DFT results

* In3GaP2As2 (P-4m2), neutral Ga-on-As antisite (site 3 of 3), 32-atom cell, from the pure elements: DFT-LDA (remark: doubtful: it includes the strain energy of another functional's geometry) ΔEf 1.67 eV
* GaAuTe₂ (P1, triclinic), neutral gold on the gallium site (next to 1 Au and 4 Te), 32-atom simulation cell, with respect to the elemental phases: DFT-LDA (remark: doubtful: it includes the strain energy of another functional's geometry) ΔEf 1.73 eV